Calculated properties

- C–N pair (neutral atoms, isolated), lowest-lying state found, rV(r)/(Z_1Z_2) in atomic units: scalar-relativistic r2SCAN (remark: not checked against measurements) Coulomb screening factor for atoms 0.25 Å apart 0.273, Coulomb screening factor for atoms 0.3 Å apart 0.220, Coulomb screening factor for atoms 0.35 Å apart 0.182, Coulomb screening factor for atoms 0.4 Å apart 0.154, Coulomb screening factor for atoms 0.45 Å apart 0.130, Coulomb screening factor for atoms 0.5 Å apart 0.108
- amorphous In-Zn-O with In:Zn = 1:1, O atom (neighbours Zn at 1.91 Å (which has 4 O), Zn at 1.93 Å (3 O), In at 2.19 Å (5 O), In at 2.41 Å (6 O); 3.43 Å from the defect) at an O vacancy (charge +2; the missing O was bonded to 2 In and 1 Zn; nearest metals In at 2.0 Å, In at 2.1 Å, Zn at 2.8 Å, Zn at 3.3 Å and Zn at 3.5 Å): r2SCAN with half a core hole (remark: such values missed their lab check; a learned potential made the glass) O K-edge absorption onset shift relative to the same atom without the defect 0.18 eV, O K-edge absorption centroid shift relative to the same atom without the defect 0.26 eV
- joint attack of aqueous HF and H$_3$O⁺ on cluster-modeled low-k organosilicate (Si(OSiH$_3$)(CH$_3$)$_2$-OSiH$_3$) with Si-O bond rupture, reactants plus 3 explicit H2O, preformed etchant complex conc. 1 M, direct non-adduct route: LC-ωPBE-D3(BJ)/SMD//B3LYP-D4 (remark: this method missed its lab check) Gibbs energy of activation at 25 °C taken as the largest increase from the reactants or any preceding minimum 82.1 kJ mol⁻¹, log10 of the per-bond transition state theory rate in s⁻¹ at 25 °C with 1 M preformed etchant complex -1.6
- gaseous C6H4Cl (SMILES Clc1cc[c]cc1): ωB97M-V//ωB97X-D3(BJ) (remark: not checked against measurements) ionization energy (adiabatic) 8.36 eV
- amorphous InGaZnO4, O atom (neighbours Ga at 1.84 Å (which has 4 O), Zn at 1.91 Å (4 O), Zn at 1.91 Å (4 O); 3.47 Å from the defect) at an O vacancy holding one H (charge -1; as H on metal; the missing O was bonded to 2 Ga and 1 Zn; nearest metals In at 2.0 Å, In at 2.1 Å, In at 2.4 Å, Ga at 2.8 Å and Ga at 3.5 Å): HSE06 on r2SCAN geometries (remark: such values missed their lab check; a learned potential made the glass; it may ionize in a larger cell; metals trap two of the electrons, and in HSE06 such forms are almost never as stable as charge +1) C_Q(¹⁷O) 4.71 MHz, asymmetry parameter of the nuclear quadrupole interaction 0.66
- OH-covered wurtzite CoO(0001) (5.7 bridging OH/nm²) as a model for the native oxide on Co, H2O adsorbed on a full inhibitor layer of aniline (bound by aniline + OH* → C6H6N* + H2O; 3.6 per nm²), 1.40 nm² of surface per supercell: HSE06-D3(BJ)//r2SCAN+rVV10 (remark: r2SCAN+rVV10 missed its lab check on layers' densities and losses; includes a rearrangement of the surface) molecular adsorption energy (negative if bound) -0.90 eV
- 4H-SiC in P6$_3$mc, H–B complex ($\mathrm{H_{i}}$–$\mathrm{B_{C}}$), 4H polytype, charge -1, spin 1/2, on the quasi-cubic site of C, about Cs symmetry, nucleus: Si with 1 H at 1.68 Å, 3 C at 1.87 to 1.90 Å and 1 B at 1.98 Å, 1.68 Å from the atom with the most spin: HSE06 (remark: this charge is never the stable one; the isotropic part lacks core polarization) isotropic hyperfine interaction with the ²⁹Si nucleus -45.8 MHz, ²⁹Si anisotropic hyperfine parameter b (with A∥ = a + 2b) -4.90 MHz
- clean (0001) surface of ruthenium, MoF6 adsorbed, 1.01 nm² of surface per supercell: transition-state theory on r2SCAN+rVV10 Arrhenius E$_a$ for molecular desorption at 250 °C 2.25 eV, log10(ν$_{des}$ / s⁻¹) for desorption of the intact molecule at 250 °C 17.5, log10 of the rate constant for non-dissociative desorption in s⁻¹ at 150 °C -9.2, log10 of the rate constant for non-dissociative desorption in s⁻¹ at 250 °C -4.1, log10 of the rate constant for non-dissociative desorption in s⁻¹ at 350 °C -0.6, log10 of the rate constant for non-dissociative desorption in s⁻¹ at 450 °C 1.8
- sapphire (Al$_2$O$_3$), vacancy–C complex ($\mathrm{V_{Al}}$–$\mathrm{C_{Al}}$), charge +1, spin 3/2, about C1 symmetry, nucleus: O with 3 Al at 1.87 to 1.94 Å, 5.13 Å from the atom with the most spin, mean of 2 alike: HSE06 (remark: a state with opposed spins is lower; the ground state is unsure) principal component of A(¹⁷O) with the smallest absolute value 24.0 MHz, intermediate-magnitude principal value of the ¹⁷O hyperfine tensor 24.1 MHz, largest-magnitude principal value of the ¹⁷O hyperfine tensor -97.0 MHz, core-polarisation term of the isotropic ¹⁷O HFCC 33.8 MHz
- *MoOBr → *MoBr + *O on t-MoSi$_2$(112) (tetragonal phase, Si-terminated): optB88-vdW//rev-vdW-DF2 (remark: the same calculation in rev-vdW-DF2 missed its lab check) reaction barrier measured from the adsorbed reactant 0.99 eV
- gas-phase dissociative electron attachment e⁻ + Zr(NMe2)(OH)2 → Zr(NMe2)(OH) + OH⁻: PBE0-D3(BJ)//ωB97X-D3(BJ) (remark: not checked against measurements; a ground state's spin is unsure) thermochemical onset at 0 K 4.04 eV
- elementary step C$_2$H$_5$* + * → CH$_3$* + CH$_2$* on Ir(111): r2SCAN+rVV10//rev-vdW-DF2 (remark: not checked against measurements) reaction energy at infinite separation of the adsorbed species 0.05 eV
- H-passivated Si(100)-(2×1), each dimer atom bonded to one H, reaction Si-H* + Hf(NEtMe)4 → Si-NEtMe* + HfH(NEtMe)3 (ligand's swap with surface hydrogen), slab model with a 1.18 nm² lateral cell: transition-state theory on r2SCAN+rVV10 (remark: not checked against measurements; crowded by its periodic images; the products lie above the transition state) log10(k/s⁻¹) from the adsorbed state at 100 °C -0.1, log10(k/s⁻¹) from the adsorbed state at 200 °C 2.6, log10(k/s⁻¹) from the adsorbed state at 300 °C 4.4, log10(k/s⁻¹) from the adsorbed state at 400 °C 5.6
- hexagonal GaN, H–vacancy complex ($\mathrm{H_{i}}$–$\mathrm{V_{Ga}}$), overall spin moment 2 μB when the defect charge is 0, 1 μB when it is -1: HISS (remark: the spin is unsure; this method missed its lab check) (1-/0) CTL above the VBM 1.75 eV, (1-/0) CTL below the CBM 2.31 eV
- AlEt3 adsorbed on β-Si3N4(0001) with 6.0 F and 6.0 NH per nm², coverage 0.67 per nm², reacted: split into AlC4H10F (with F from the surface, on F) and C2H5 (on Si), 1 Al-C bond opened: RPBE-D3//r2SCAN+rVV10 (remark: not checked against measurements; counts from the monomer, though the vapour can be largely dimers; other products may be lower) energy of reactive adsorption from the gas phase, negative for exothermic adsorption -1.18 eV
- V–Ba pair (neutral atoms, isolated), lowest electronic state found, positive when Ba carries the partial positive charge: scalar-relativistic r2SCAN dipole moment with the atoms 2.2 Å apart 3.97 D, dipole moment with the atoms 2.4 Å apart 2.60 D